First-principles data

Task: estimate the HISS result for Ag_Zr in monoclinic ZrO2 (net spin moment: 0 μB for charge +1, 1 μB for charge 0) (remark: the same atoms are lower as another defect; the spin is unsure; one charge is never the lowest (negative U); from an extrapolated curve; such values missed their lab check).
Answer: E_rel (q = +1, from the q = 0 geometry) 4.36 eV

Q: What does r²SCAN give for Ru_Cd in cadmium telluride CdTe (net spin moment: 0 μB for charge +2, 1 μB for charge +1) (remark: such values missed their lab check)?
A: The E_rel (q = +2, from the q = +1 geometry) is 0.21 eV, the Huang–Rhys factor for lattice relaxation after the charge-state change +1 → +2, evaluated in charge state +2 is 25, the effective vibrational energy ħΩ of the charge +2 state along the +2/+1 configuration coordinate is 8 meV, the E_rel (q = +1, from the q = +2 geometry) is 0.22 eV, the Huang–Rhys factor for lattice relaxation after the charge-state change +2 → +1, evaluated in charge state +1 is 25 and the effective vibrational energy ħΩ of the charge +1 state along the +2/+1 configuration coordinate is 8 meV.

Task: estimate the r²SCAN result for B on Si's site next to interstitial Cu in α-quartz SiO2 (P3221) (net spin 0 μB at charge 0 and 1 μB at charge -1) (remark: one charge is never the lowest (negative U); such values missed their lab check).
Answer: E_rel (q = 0, from the q = -1 geometry) 2.84 eV, Huang–Rhys factor for lattice relaxation after the charge-state change -1 → 0, evaluated in charge state 0 80, effective vibrational energy ħΩ of the charge 0 state along the 0/-1 configuration coordinate 32 meV, effective vibrational energy ħΩ of the charge -1 state along the 0/-1 configuration coordinate 30 meV and 0 K emission peak width (FWHM) for capture of a VBM hole by the -1 charge state 0.68 eV

Task: estimate the HSE06 result for H_i in rutile TiO2 (net spin moment: 0 μB for charge +1, 1 μB for charge 0) (remark: depends on the cell's size; from an extrapolated curve; such values missed their lab check).
Answer: E_rel (q = 0, from the q = +1 geometry) 0.86 eV and Huang–Rhys factor for lattice relaxation after the charge-state change +1 → 0, evaluated in charge state 0 25

Q: What does HSE06 give for W_i in m-HfO2 (net spin moment: 1 μB for charge +3, 0 μB for charge +2) (remark: such values missed their lab check)?
A: The E_rel (q = +3, from the q = +2 geometry) is 0.87 eV, the Huang–Rhys factor for lattice relaxation after the charge-state change +2 → +3, evaluated in charge state +3 is 25, the effective vibrational energy ħΩ of the charge +3 state along the +3/+2 configuration coordinate is 28 meV, the E_rel (q = +2, from the q = +3 geometry) is 0.84 eV, the Huang–Rhys factor for lattice relaxation after the charge-state change +3 → +2, evaluated in charge state +2 is 24 and the effective vibrational energy ħΩ of the charge +2 state along the +3/+2 configuration coordinate is 27 meV.

Q: What does r²SCAN give for Ta_Al in aluminum nitride AlN (net spin moment: 0 μB for charge +2, 1 μB for charge +1) (remark: such values missed their lab check)?
A: The E_rel (q = +2, from the q = +1 geometry) is 0.82 eV, the Huang–Rhys factor for lattice relaxation after the charge-state change +1 → +2, evaluated in charge state +2 is 18, the effective vibrational energy ħΩ of the charge +2 state along the +2/+1 configuration coordinate is 39 meV, the E_rel (q = +1, from the q = +2 geometry) is 0.78 eV, the Huang–Rhys factor for lattice relaxation after the charge-state change +2 → +1, evaluated in charge state +1 is 18 and the effective vibrational energy ħΩ of the charge +1 state along the +2/+1 configuration coordinate is 36 meV.

Task: estimate the HSE06 result for Zn on Si's site next to interstitial Cr in diamond cubic Si (Fd-3m) (net spin 3 μB at charge +1 and 4 μB at charge 0) (remark: such values missed their lab check).
Answer: E_rel (q = +1, from the q = 0 geometry) 0.10 eV, Huang–Rhys factor for lattice relaxation after the charge-state change 0 → +1, evaluated in charge state +1 4.7, effective vibrational energy ħΩ of the charge +1 state along the +1/0 configuration coordinate 21 meV, E_rel (q = 0, from the q = +1 geometry) 0.10 eV, Huang–Rhys factor for lattice relaxation after the charge-state change +1 → 0, evaluated in charge state 0 4.6 and effective vibrational energy ħΩ of the charge 0 state along the +1/0 configuration coordinate 22 meV

Q: What does HISS give for N_i in ordered Hf0.5Zr0.5O2 (Pc) (net magnetization 1 μB (q = +4), 0 μB (q = +3), metastable geometry for q = +3) (remark: one charge is never the lowest (negative U); an unsure charge correction; such values missed their lab check)?
A: The E_rel (q = +4, from the q = +3 geometry) is 1.82 eV, the Huang–Rhys factor for lattice relaxation after the charge-state change +3 → +4, evaluated in charge state +4 is 47, the effective vibrational energy ħΩ of the charge +4 state along the +4/+3 configuration coordinate is 35 meV, the E_rel (q = +3, from the q = +4 geometry) is 2.08 eV, the Huang–Rhys factor for lattice relaxation after the charge-state change +4 → +3, evaluated in charge state +3 is 46 and the effective vibrational energy ħΩ of the charge +3 state along the +4/+3 configuration coordinate is 43 meV.